[rev-vdW-DF2] CH3CH2I(ads) → CH3CHI(ads) + H(ads) on Ir(111) at a CO precoverage of 7.8 nm⁻², surface cell area 1.03 nm² (remark: this method missed its lab check on clean surfaces' barriers; the layer rearranges into a higher form than its reference, and a lower one may exist; the barrier may be too high, as the path starts above the reactants' lowest state): activation barrier from the adsorbed reactant = 1.55 eV
[optB88-vdW//rev-vdW-DF2] step HCOOH* → CHOH* + O* on p-cymene-precovered Ru(10-15) (0.6 p-cymene/nm²), 1.69 nm² cell, cymene: p-cymene (remark: the same calculation in rev-vdW-DF2 missed its lab check on clean surfaces' barriers; an adsorbed state may be short-lived; the barrier may be far too high, as the path may not begin at the reactant's lowest pose; the search may have missed a lower arrangement of the layer): activation barrier from the adsorbed reactant = 0.86 eV
[optB88-vdW//rev-vdW-DF2] reaction Mo(CH2CHCH2)Cp(CO)2* → MoCp(CO)2* + CH2CHCH2* on Mo(321) (remark: the same calculation in rev-vdW-DF2 missed its lab check; an adsorbate's ring lies on the surface, and has nearly left its metal; DFT didn't follow the whole path): activation barrier from the adsorbed reactant = 0.60 eV
[optB88-vdW//rev-vdW-DF2] RhCl(CO)2* → Rh(CO)2* + Cl* on Rh(111) precovered with 15.9 Zn/nm², surface cell area 1.01 nm² (remark: the same calculation in rev-vdW-DF2 missed its lab check on clean surfaces' barriers; it may split as it lands): activation barrier from the adsorbed reactant = 0.06 eV